Simulation summary

orthorhombic LiYGeSe4 [Pnma], (121)-oriented surface | r2SCAN+rVV10 | E_surf 0.51 J/m²
tetragonal NaTe2 [I4/mcm] | r²SCAN | atomic volume 31.3 A^3/atom